We ran r²SCAN ΔSCF on r²SCAN+rVV10 geometries on a C atom (in CH3AlCl; bonded to 3 H and Al) of reacted AlMe2Cl (split into CH3AlCl (on Rh) and CH3 (on Rh)) on bare Rh(111) slab (surface coverage 1.01 nm⁻²) (remark: not checked against measurements; other products may be lower) and found that its C 1s CLS (reference: C bonded to 3 H and Al in AlMe2Cl gas, WF of the adsorbate-free surface added) is -1.68 eV, its initial-state part of the C 1s shift (relative to C bonded to 3 H and Al in gaseous AlMe2Cl, after adding the adsorbate-free surface's work function) is 0.30 eV and its final-state (screening) part of the C 1s shift (relative to C bonded to 3 H and Al in gaseous AlMe2Cl, after adding the adsorbate-free surface's work function) is -1.98 eV.
When an In atom (neighbours O at 2.03, 2.07, 2.16, 2.19 and 2.21 Å; nearest metal Ga at 2.96 Å; 2.46 Å from the defect) at an O vacancy (charge +1; the missing O was bonded to 4 In; nearest metals In at 2.1 Å, In at 2.2 Å, In at 2.4 Å, In at 2.5 Å and Ga at 3.4 Å) in amorphous In-Ga mixed oxide with a molar In-to-Ga ratio of 2:1 is calculated with HSE06 on r²SCAN geometries (remark: a learned potential made the glass; it may ionize in a larger cell; this form is never the stable one in HSE06), the spin-up minus spin-down s-electron count in the atomic PAW sphere is 0.009 electrons, the p-projected spin density integrated over the atomic PAW sphere is 0.004 electrons and the d component of the site-projected spin magnetisation (PAW sphere) is 0.001 electrons.
We ran detailed balance with unit sticking on optB88-vdW//rev-vdW-DF2 on adsorbed CH2CO on the Si-terminated (011) facet of IrSi (axes chosen so that b < a < c) (remark: the same calculation in rev-vdW-DF2 missed its lab check on binding energies) and found that its log10(k_d/s⁻¹) for desorption at 200 °C is -1.2, its log10(k_d/s⁻¹) for desorption at 300 °C is 2.2 and its log10(k_d/s⁻¹) for desorption at 400 °C is 4.6.
When selenium at a substitutional site in cubic diamond (C) (q = +2, no scattering by free electrons or holes) is calculated with HSE06 (partly with r²SCAN force constants) + T-matrix and Boltzmann transport (remark: the same calculation in r2SCAN missed its lab check on dopants that give free carriers; rough, as it's largely extrapolated to long waves; from a small supercell, whose images affect the defect strongly), the lattice thermal conductivity at 300 K for a defect concentration of 1 × 10²¹ cm⁻³ is 183 W/(m K).
We ran PBEsol on r²SCAN+rVV10 geometries on a vacuum-separated ZrO2 (101) slab containing 8 cation planes and constructed from the non-centrosymmetric orthorhombic structure (space group Pca2_1) (polar axis ∥ c, biaxial strain ε = -1.5%, uncapped, P+ and P− faces as in the as-cut film) (remark: not checked against measurements; the film left that phase as it relaxed, and what it became depends on the search) and found that its surface excess energy per unit area, averaged over both sides and referenced to the equally strained crystal is 1.698 J m-2, its energy with respect to strain-free monoclinic bulk (P21/c) is 540.6 meV per cation and its ΔE_vac (P+ surface minus P− surface) is 0.01 eV.
When the reactant complex of the gas-phase oxidative addition Ru(C2H5)Cp(CO) + Si2H6 → Ru(C2H5)(SiH3)2Cp(CO) (total electron spin 0) is calculated with ωB97X-D3(BJ), the entropy with respect to the infinitely separated reactants (298 K, 1 bar) is -169.1 J/(mol K), the r(Ru–H) for the extra bond linking the two reactants is 1.60 Å, the Ru–H Mayer BO (additional inter-reactant bond) is 0.61 and the Hirshfeld charge of the first reactant fragment is 0.17 e.
We ran r²SCAN+rVV10 on the reaction Cl* + H* → HCl(g) (recombinative desorption) at two top atoms that surface each other across a trough (Ge-Cl and Ge-H) on otherwise H-passivated Si(110) surface (periodic surface cell, 1.25 nm²) (remark: not checked against measurements) and found that its net reaction energy to the desorbed, separated products is 2.40 eV.
We ran harmonic transition-state theory on rev-vdW-DF2 on SiBr3CH3_ads → SiBr2CH3_ads + Br_ads on silicon-terminated tetragonal WSi2(112) (remark: this method missed its lab check on barriers) and found that its lg(k_fwd/s⁻¹) at 200 °C is 7.7, its lg(k_fwd/s⁻¹) at 300 °C is 8.6, its lg(k_fwd/s⁻¹) at 400 °C is 9.2, its log10 of the backward rate constant in site⁻¹ s⁻¹ at 300 °C and unit coverages is -4.9 and its log10 of the reaction probability per gas-surface collision at 300 °C is -4.2.
When one impact of a neutral 15 eV Ar atom on Cl-Si(100)(2×1) with one Si-Cl bond on each dimer atom (incident along the normal, aimed at a point 0.1 Å from the middle of the widest gap between the top atoms, on a line that passes 1.90 Å from Si 1.2 Å below the top and 0.15 Å from Si 2.5 Å below the top, slab at 0 K, depths below the host's highest atom, negative above it) is calculated with r²SCAN molecular dynamics (remark: the total energy wasn't well conserved; one trajectory, not a mean), the net potential-energy increase ΔE_p after 1.3 fs is -0.03 eV, the net potential-energy increase ΔE_p after 8.9 fs is 0.03 eV, the net potential-energy increase ΔE_p after 16.6 fs is 0.36 eV, the net potential-energy increase ΔE_p after 24.4 fs is 1.05 eV, the net potential-energy increase ΔE_p after 32.3 fs is 1.49 eV and the net potential-energy increase ΔE_p after 40.4 fs is 1.13 eV.
We ran ωB97X-D3(BJ) on gaseous BCl3(SMe2) (name: trichloro(dimethyl sulfide)boron) and found that its B–Cl distance (center to ligand) is 1.823 Å, its B–S distance is 1.988 Å, its smallest angle subtended at boron by two bonded chlorine atoms is 113 °, its largest Cl–B–Cl bond angle is 114 °, its smallest Cl–B–S bond angle is 103 ° and its widest Cl–B–S angle is 109 °.
When ZrO2, orthorhombic Pbca, antipolar, V_O site fraction 6.25%, uncompensated (Zr32O60 cell at its equilibrium lattice parameters) is calculated with r2SCAN meta-GGA (remark: not checked against measurements), the calculated VBM–CBM gap (counting any defect levels) is 1.30 eV.
We ran LDA on r²SCAN+rVV10 geometries on a Pbcn HfO2 (111) slab in vacuum (8 cation layers) (bare slab, Miller indices for a 4.9 × 5.7 × 5.2 Å cell) (remark: not checked against measurements) and found that its specific surface energy (mean of both faces) is 1.57 J m-2, its relative energy ΔE referenced to monoclinic P21/c bulk is 480.4 meV per cation, its parent-crystal ΔE vs. bulk monoclinic (P21/c) is 184.9 meV per cation and its absolute difference in E_vac between the top and bottom surfaces is 0.00 eV.